We ran rev-vdW-DF2 on a 2D sheet of Po3Bi2 (bilayer, 180° twist, Po above subsurface Po) (remark: doubtful) and found that its ionization potential is 4.88 eV.
We ran rev-vdW-DF2 on a 2D sheet of GaTeSiAs (remark: doubtful) and found that its ionization potential is 5.49 eV.
We ran LDA on a 2D sheet of cadmium(II) bromide (CdBr2) (bilayer, one layer rotated by 180°, Br directly above Cd) and found that its ionization potential is 7.25 eV.
When a 2D sheet of ordered InSe0.5S0.5 (parallel bilayer, S-on-In stacking) is calculated with LDA (remark: doubtful), the ionization potential is 5.81 eV.
When a 2D sheet of PbAt2 (bilayer, 180° twist, At on top of At) is calculated with HSE12, the ionization potential is 6.37 eV.
We ran HISS on a 2D sheet of germanium phosphide (GeP) (bilayer, one layer rotated by 180°, P directly above Ge) and found that its ionization potential is 5.95 eV.
We ran r²SCAN on a 2D sheet of scandium(III) selenide (Sc2Se3) (bilayer, 180° twist, Se above subsurface Se) and found that its ionization potential is 6.65 eV.
We ran LDA on a sheet of InGaSe2 (two layers, turned 180°, Se over a hollow) (remark: doubtful) and found that its ionization potential is 5.48 eV.
We ran HSE06+D3 on a 2D sheet of ordered Ga0.5Al0.5Se0.5S0.5 (bilayer, one layer rotated by 180°, Se directly above S) (remark: doubtful) and found that its ionization potential is 5.53 eV.
When a 2D sheet of Te2As2S (parallel bilayer, Te-on-As stacking) is calculated with r2SCAN+D3(BJ), the ionization potential is 4.93 eV.
We ran r²SCAN on a 2D sheet of ZrSeHI (bilayer, one layer rotated by 180°, Se directly above I) (remark: doubtful) and found that its ionization potential is 3.04 eV.
When a 2D sheet of LaFI2 (parallel bilayer, I-on-La stacking) is calculated with r2SCAN+D3(BJ), the ionization potential is 6.77 eV.
When a sheet of Ca2In2S5 (two layers, parallel, S over S) is calculated with HSE06+D3, the ionization potential is 6.25 eV.
When a 2D sheet of CaTlSCl (bilayer, one layer rotated by 180°, Tl directly above S) is calculated with LDA (remark: doubtful), the ionization potential is 7.12 eV.
When a 2D sheet of SrH2S2 (bilayer, 180° twist, H on top of H) is calculated with HSE12s, the ionization potential is 6.06 eV.
We ran HSE06 on a 2D sheet of GeSb2Se4 (remark: doubtful) and found that its ionization potential is 5.84 eV.